Crystal & Symmetry & System & Functional & Remark & Result \\
\hline
gas-phase protolysis Cu(iPr-amd) + (CH3)3CNH2 → Cu((CH3)3CNH) + HiPr-amd & - & HiPr-amd: N,N'-diisopropylacetamidine, iPr-amd: N,N'-diisopropylacetamidinate & r2SCAN-D4//ωB97X-D3(BJ) & the same calculation in ωB97M-V missed its lab check on activation energies; the saddle lies below the separated products & enthalpic barrier at 298 K from infinitely separated reactants along the singlet reaction path -110.4 kJ mol⁻¹ \\
bare anatase TiO2(101) & - & C atom (bonded to 2 H, O and C) of intact adsorbed EtOH, coverage 0.86 per nm² & PBEsol ΔSCF on r2SCAN+rVV10 geometries & not checked against measurements & ΔBE C 1s vs. C bonded to 2 H, O and C in EtOH(g) -0.28 eV \\
amorphous oxide with a metal composition of In:Ga:Zn = 3:1:2 & - & O atom (bonded to 3 In and 1 Zn; to 4 In without the defect; 3.84 Å from the defect) at two interstitial H from a split H2 (charge 0; as one H on metal and a hydroxyl; the metals nearest to either H are Zn at 1.6 Å, Zn at 1.9 Å, Ga at 2.3 Å, Zn at 2.5 Å and In at 2.7 Å) & r²SCAN & such values missed their lab check; a learned potential made the glass; includes a lasting rearrangement of the glass & electric quadrupole coupling constant C_Q of the O-17 nucleus 2.39 MHz; η (EFG) 0.09 \\
unmodified NiAl (110) surface & - & ordered monolayer of the carboxylic acid C5H10O2 (R-COOH → RCOO* + ½ H2, R = butyl), 3.46 molecules/nm², 2 per cell & BEEF-vdW on rev-vdW-DF2 geometries & this kind of calculation missed its lab check; such changes were mostly too negative & overlayer-induced change in work function ΔW -1.47 eV \\
Si(100)-(2×1), with one Cl on each dimer atom & - & surface Si atom (bonded to 3 Si, and to Si of the adsorbate; 1.9 Å below the adsorbate-free surface's top heavy atom) beside reacted SiCl2 (turned into Cl3Si (with Cl from the slab, on Si)), coverage 0.85 per nm² & r2SCAN on r2SCAN+rVV10 geometries & other products may be lower & Bader charge on Si in the ground state 0.07 e; Si Bader charge (core-hole state, incl. hole charge) -1.42 e \\
Cl diffusion along the coincidence interface of Mo(110) with bcc Ta(110) & - & 9:8 surface cells in registry, relative rotation 19.5°, tantalum strained by 1.1% and 1.1% & PBEsol & the same calculation in r2SCAN missed its lab check; an idealized interface; metastable, as the host can rebuild around the defect; the defect probably lies lower away from the interface; an atom of the conductor has entered the other material & energy of the Cl interstitial/interstitialcy relative to the lowest-energy Cl configuration there 3.17 eV \\
gas-phase abstraction reaction of RuH2(PF3)4 with NH2 to give RuH(PF3)4 and NH3 & - & - & r2SCAN-D4//ωB97X-D3(BJ) & the same calculation in ωB97M-V missed its lab check on transition metals' reaction enthalpies & ΔrH(298 K) -117.1 kJ mol⁻¹ \\
clean GaAs(110) slab & - & surface As atom (bonded to 3 Ga, and to Mg of the adsorbate; 0.2 Å below the adsorbate-free surface's top heavy atom) beside intact adsorbed MgCp2, adsorbate coverage of 0.74 per nm² & PBEsol ΔSCF on r2SCAN+rVV10 geometries & its lab check passed, but had no case like this; partly dissociated, with a bond stretched by over 18% & ΔEB(As 3d5/2) relative to the substrate line -0.16 eV \\
a 4-layer stack of GaSe in AbbA CaaC AccA CaaC stacking & - & sites lettered from the bottom, anions in capitals & optB86b-vdW & not checked against measurements & valence band edge referenced to the upper vacuum level -5.405 eV; conduction band edge with respect to the vacuum level above the slab -4.277 eV \\
GaN & P63mc & recoiling Ga atom, wurtzite structure, bonded to 4 N, 192-atom cell at 0 K, kicked along [-0.73 1 -0.27 -0.28], 43° from pointing at a bonded neighbour, on a line that passes 1.0 Å from the N atom 3.6 Å ahead & r2SCAN molecular dynamics & - & maximum kinetic energy of any atom other than the PKA at a recoil energy of 11.9 eV 1.6 eV; maximum kinetic energy of any atom other than the PKA at a recoil energy of 14.3 eV 2.1 eV; maximum kinetic energy of any atom other than the PKA at a recoil energy of 17.2 eV 2.6 eV; maximum kinetic energy of any atom other than the PKA at a recoil energy of 20.6 eV 3.2 eV; maximum kinetic energy of any atom other than the PKA at a recoil energy of 24.8 eV 3.9 eV; maximum kinetic energy of any atom other than the PKA at a recoil energy of 29.7 eV 4.7 eV \\
Ge(100)-(2×1), with one SH and one H on each dimer, and every SH on the same side of the row & - & band of the antisymmetric C-H stretch of CH3 bonded to N (the higher in wavenumber of 2 such; 3 modes per cell) at the reacting site after the step S-H* + Hf(NMe2)4 → S-Hf(NMe2)3* + HNMe2, 1.3 nm² cell & rev-vdW-DF2 & not checked against measurements; the product may have lower forms & IR band intensity per simulation cell (electric field along the surface normal) 3.7 km/mol \\
rutile GeO2 & P42/mnm, No. 136 & rhodium atom occupying a germanium lattice site, charge 0, spin 1/2, about D2h symmetry, nucleus: Ge with 6 O at 1.88 to 1.91 Å, 3.44 Å from the atom with the most spin, mean of 4 alike & r2SCAN on HSE06 geometries & the isotropic part lacks core polarization & ⁷³Ge isotropic HF parameter a 0.83 MHz; b(⁷³Ge) (hyperfine tensor with A∥ = a + 2b) -0.04 MHz \\
a Si vacancy near the interface of SiO2 on Si0.75Ge0.25(110) strained to Si & - & 8.7 Å into the Si0.75Ge0.25 from interface 1, at a site bonded to 3 Ge + 1 Si & HSE06 & one site in one model; one charge is only metastable; not converged with the cell's size; this method missed its lab check & +2/+1 CTL relative to the Si0.75Ge0.25 VBM -0.30 eV; E_CBM(Si0.75Ge0.25) − ε(+2/+1) 1.19 eV; thermodynamic transition level ε(+2/+1) relative to the valence band maximum of amorphous SiO2 3.53 eV; trap depth below the conduction band of amorphous SiO2, +2/+1 transition 3.94 eV; +1/0 CTL relative to the Si0.75Ge0.25 VBM -0.20 eV; E_CBM(Si0.75Ge0.25) − ε(+1/0) 1.09 eV \\
amorphous In-Ga-Zn oxide (In:Ga:Zn = 3:1:1) & - & In atom (with a share of the trapped electrons; neighbours O at 2.09, 2.15 and 2.17 Å; nearest metal Zn at 2.60 Å; 4.52 Å from the defect) at interstitial H (charge -1; as a hydroxyl; nearest metals Zn at 2.4 Å, In at 2.6 Å, Ga at 2.6 Å, In at 2.7 Å and In at 2.9 Å) & LAK ΔSCF on r2SCAN geometries & not checked against measurements; a learned potential made the glass; metals trap two of the electrons, and in HSE06 such forms are almost never as stable as charge +1; includes a lasting rearrangement of the glass; without the cell's charged background, about 0.2 eV higher per unit of positive charge & In 3d core-level binding energy shift relative to the In average in the defect-free film -0.31 eV \\
monoclinic HfO2 & P21/c, No. 14 & complex formed by a strontium atom occupying a hafnium lattice site and hydrogen in an interstitial position, charge 0, spin 1/2, about C1 symmetry, nucleus: Hf with 7 O at 1.97 to 2.32 Å, 2.1 Å from the atom with the most spin & HSE06 & this charge is never the stable one & ∫(ρ↑ − ρ↓) dV over the atom's Voronoi cell -0.013 electrons; PAW-sphere s spin population of the atom -0.001 electrons; integrated d spin density inside the atomic PAW sphere -0.012 electrons \\
alpha-Al2O3 & R-3c & C on O's site next to C on O's site, charge +1, spin 1/2, about C1 symmetry, nucleus: Al with 3 O at 1.74 to 1.80 Å and 2 C at 2.02 to 2.06 Å, 2.02 Å from the atom with the most spin & DD-PBE0 on HSE06 geometries & the isotropic part lacks core polarization & ²⁷Al isotropic hyperfine coupling constant 16.8 MHz; axial part b of the aluminum-27 hyperfine interaction (A∥ = A_iso + 2b) 2.76 MHz \\
amorphous In-Ga-Zn oxide (In:Ga:Zn = 5:1:6) & - & O atom (bonded to 1 In and 3 Zn; 3.26 Å from the defect) at an O vacancy with one H 3.2 Å away (charge -1; as H on metal; the missing O was bonded to 1 In, 1 Ga and 1 Zn; the metals nearest to the vacant site are In at 1.7 Å, In at 2.0 Å, In at 2.3 Å, Zn at 2.3 Å and Zn at 3.7 Å) & r²SCAN & not checked against measurements; a learned potential made the glass; the structure isn't a minimum in HSE06; metals trap two of the electrons, and in HSE06 such forms are almost never as stable as charge +1; without the cell's charged background, about 0.2 eV higher per unit of positive charge; with the core hole its sign may differ & initial-state chemical shift of the O 1s binding energy from its mean in the defect-free film 0.04 eV; O 1s BE shift (initial state only, same atom, defective minus pristine) -0.19 eV \\
the gas-phase dissociative electron attachment e⁻ + LaEt2(OH) → LaEt2 + OH⁻ & - & - & r2SCAN-D4//ωB97X-D3(BJ) & not checked against measurements & thermodynamic energy threshold E_thr at 0 K 3.57 eV \\
wurtzite AlN & P63mc & Hf on Al's site next to Y on Al's site, charge +1, atom: N with 2 Al at 1.88 Å, 1 Hf at 2.02 Å and 1 Y at 2.19 Å, 2.0 Å from the defect & PBEsol ΔSCF on r2SCAN geometries & such values missed their lab check & N 1s core-level shift (CLS) referenced to the ideal bulk crystal 0.34 eV \\
bare MgO(100) & - & ordered monolayer of the amine C18H39N (R-NH2 → RNH2*, R = octadecyl), 3.79 molecules per nm², 1 per cell & rev-vdW-DF2 & this kind of calculation missed its lab check; such changes were mostly too negative & ΔΦ (vacuum level shift, no band bending) -1.29 eV \\
I/Nb(110) with 9.8 I atoms nm⁻² adsorbed on the originally clean surface & - & 0.92 nm^2 surface supercell & r2SCAN+rVV10 & a rebuilt layer, which a real surface needn't reach; from a provisional projection & initial (pre-modification) average ICOHP of the surviving Nb–Nb back bonds of a lifted surface Nb that gains 5 I from the added atoms -2.20 eV; post-modification mean ICOHP of intact back-bonds to Nb, for lifted surface Nb bonded to 5 added I -1.34 eV \\
rhombohedral Bi3SbTe6 & R-3m, No. 166 & potassium in an interstitial position, alloy with ordered site occupancies & HSE06 & - & r_min(K–Te), charge state q = +1 3.15 angstrom \\
orthorhombic PtSi & Pnma, No. 62 & freestanding 1.79-nm-thick (001)-oriented thin film, 24 atomic layers thick, terminated on each side by Si 0.66 Å above the next Pt plane before relaxation, current in the [010] direction at 300 K & RPBE on rescaled r2SCAN geometries & not checked against measurements & ballistic-limit G/W (chemical potential shift Δμ = -0.2 eV) 12.0 G₀/nm; ballistic-limit G/W (chemical potential shift Δμ = -0.1 eV) 11.0 G₀/nm; ballistic-limit G/W (chemical potential shift Δμ = +0.1 eV) 9.76 G₀/nm; ballistic-limit G/W (chemical potential shift Δμ = +0.2 eV) 9.56 G₀/nm \\
rutile GeO2:Cl (P42/mnm) with Cl_O on 3.12% of O sites, 2.2×10²¹ cm⁻³ & - & neutral dopants in a periodic supercell, undoped r2SCAN lattice parameters, without SOC & TASK on r2SCAN geometries & not checked against measurements & electron Fermi energy (EF − Ec) with the donors replaced by host atoms and their electrons compensated by jellium 1.501 eV \\
amorphous Y2O3 with one added Ga atom & - & charge state q = +1, lowest-energy site per supercell, averaged over supercells & r²SCAN & a learned potential made the glass & Ga Bader charge 0.66 e; N↑ − N↓ 0.0 μB \\
cubic Ni3Al & Pm-3m, No. 221 & sulfur in an interstitial position, minimum-energy position, CN = 6 (S–Ni), via dissociation of H2S into dissolved S and free H2 & PBEsol on rescaled r2SCAN geometries & not checked against measurements; run without spin, though r2SCAN would give the crystal moments & solution energy E_sol excluding zero-point energy 0.98 eV; solution energy including r2SCAN zero-point energy 0.93 eV \\
bare hexagonal La2O3(0001) & - & F atom (in F4S; bonded to S, and to La of the surface; F-S 1.58 Å, F-surface La 3.00 Å) of reacted SF6 (split into F4S (on La) and 2 × F (on La)), coverage 0.83 per nm² & PBEsol ΔSCF on r2SCAN+rVV10 geometries & not checked against measurements; other products may be lower; a little less sure, as it converged slowly & EB(F 1s) − EB(F 1s, F bonded to S in SF6 gas) -1.88 eV \\
the reaction Ru(PF3)5* → Ru(PF3)4* + PF3* on Ru(0001) precovered with 1.9 PF3 per nm² & - & 1.59 nm² cell & optB88-vdW//rev-vdW-DF2 & the same calculation in rev-vdW-DF2 missed its lab check on clean surfaces' barriers; the saddle is mainly another motion than the bond's breaking; the clean surface's value is doubtful; further bonds break past the saddle & change in apparent activation energy relative to the clean surface, both measured from the gas phase -0.33 eV \\
HfAl2O5 with an amorphous structure & - & reaction Hf-O + NH3 → Hf-NH2 + H-O of one molecule with one Hf-O bond, one representative scissile bond (2 Å), attacked Hf centre bound to 7 O, leaving-group O bound to 1 Al and 2 Hf at 103° and 121° to the scissile bond & r2SCAN on r2SCAN+rVV10 geometries & the same calculation in r2SCAN+rVV10 missed its lab check on reaction energies; a learned potential made the glass; other bonds change too; the search is unsure in glasses with a metal; the attacked bond doesn't fully break & energy of reaction from the separated gas molecule and glass, negative when energetically favored 1.90 eV \\
amorphous TaC with one Ta atom replaced by Ga & - & averaged over the different sites & RPBE on r2SCAN geometries & not checked against measurements; a learned potential made the glass; some hops end in hardly any well; some hops differ from the host atom's; other atoms move most in some hops; some hops don't start from their lowest state; only 2 sites gave a value; sites were chosen for an easy hop of the host's atom & ΔQ relative to Ta self-diffusion (ΔEm − Eb, vacancy mechanism, Eb > 0 for attraction) -1.71 eV \\
Cu substituting for Ru at the Σ5 (210)[001] symmetric tilt grain boundary in CsCl-type RuAl & - & 2.51 solute atoms per nm² & LAK + Landauer transport & the same calculation in r2SCAN missed its lab check on pure metals' clean boundaries; the solute hardly binds there; the solute's site lies off the boundary plane; may not be converged & solute-induced increase in specific grain boundary resistance 0.080 fΩ m²; Sharvin-corrected specific resistance 2.03 fΩ m²; R̄ 73.0 %; areal Landauer conductance 0.3598 ×10¹⁵ S/m² \\
NH2NH on the methylcyclopentadienyl-modified Rh(111) slab (initial MeCp surface density 1.9 per nm²) & - & cell cross-section 1.57 nm^2 & r2SCAN+rVV10//rev-vdW-DF2 & the same calculation in rev-vdW-DF2 missed its lab check on clean surfaces; the slab's lower magnetic state isn't used & E_f (vs. NH3(g), H2(g)) 0.82 eV \\